DFT results

[DFT (r2SCAN)] Nb₂VW₂Mo₄ (space group C2/m, no. 12): reflectance (450 nm) = 58 %, reflectance (550 nm) = 58 %, reflectance (633 nm) = 60 %, reflectance (650 nm) = 61 %
[r2SCAN+U] Na2CuSi4O10 (space group P-1): net moment = 0.00 μB per atom
[DFT (r2SCAN)] Cs2TiPo3O12 (space group R-3m): volume = 16.5 Å³ per atom
[DFT (r2SCAN)] La₂MgCSb (space group P4/mmm, no. 123): shear modulus = 46.5 GPa, Young's modulus = 115 GPa, Poisson ratio = 0.23, density = 5.82 g/cm³, hydrostatic bulk modulus = 71.3 GPa, universal anisotropy index = 0.23
[DFT (r2SCAN)] Ca2InAl (space group Fm-3m): permittivity at 633 nm (ε1) = -8.3, permittivity at 633 nm (ε2) = 15
[DFT (r2SCAN)] TaNbAl₆ (space group P4/mmm, no. 123): electrons per atom (filled shells, Ta 5d) = 4.5, band centre from the Fermi level (filled shells, Ta 5d) = -2.36 eV, electrons per atom (filled shells, Nb 4d) = 4.8, band centre from the Fermi level (filled shells, Nb 4d) = -2.27 eV, electrons per atom (filled shells, Al 3p) = 2.1, band centre from the Fermi level (filled shells, Al 3p) = -4.02 eV
[hybrid DFT (HSE06)] K₅InO₄ (space group Pmmn, no. 59): calculated least direct gap = 3.32 eV, calculated band gap with spin-orbit coupling = 3.24 eV
[DFT (r2SCAN)] LiNbWO6 (space group P-421m): electrons per atom (filled shells, Nb 4d) = 2.5, band centre from the valence band top (filled shells, Nb 4d) = -4.07 eV, electrons per atom (filled shells, W 5d) = 3.1, band centre from the valence band top (filled shells, W 5d) = -4.30 eV, electrons per atom (filled shells, O 2p) = 4.8, band centre from the valence band top (filled shells, O 2p) = -2.69 eV
[r2SCAN+rVV10] Hg3ZnS4 (space group P-43m): electron density of states mass = 0.057 m_e, effective density of conduction states at 300 K = 3.4e+17 per cm³, distance to the next conduction band = 2.72 eV, hole mass = 0.86 m_e, hole density of states mass = 2.5 m_e, effective density of valence states at 300 K = 9.6e+19 per cm³
[DFT (r2SCAN)] PaRuP (space group P6̄m2, no. 187): colour CIELAB (L*) = 78, colour CIELAB (a*) = 4, colour CIELAB (b*) = -2, colour CIELAB (C*) = 4
[DFT (r2SCAN)] Y₂NbRu₅Si₂ (space group P4/mbm, no. 127): interband ε2 (3 eV) = 23, interband ε2 (5 eV) = 12
[DFT (r2SCAN)] ZrNb₂C₃ (space group Immm, no. 71): elastic constant (C44) = 175 GPa, elastic constant (C55) = 242 GPa, elastic constant (C66) = 180 GPa